{"formula": "gaseous SnMe3(acac)⁻", "case": "doublet, anion of: (acetylacetonato)trimethyltin", "xc": "ωB97X-D3(BJ)", "Hirshfeld spin population on the acetylacetonato ligand": 0.97}